r²SCAN gives SrPaNbO$_{6}$ (P$\bar{3}$1c) an electron DOS effective mass of 24 m_e, an effective density of states in the conduction band at 300 K of 3e+21 per cm³, a spacing of the two lowest CBs of 0.00 eV, a m$_{h}$* of 3.0 m_e, a hole density-of-states effective mass of 6.2 m_e and a valence band effective density of states N$_{v}$ at 300 K of 3.9e+20 per cm³.

r²SCAN predicts that Sc$_{2}$Pt$_{2}$SbAs (Pm) has an electron DOS effective mass of 0.059 m_e, an effective density of states in the conduction band at 300 K of 3.6e+17 per cm³, a spacing of the two lowest CBs of 0.54 eV, a m$_{h}$* of 0.33 m_e, a hole density-of-states effective mass of 0.91 m_e and a valence band effective density of states N$_{v}$ at 300 K of 2.2e+19 per cm³.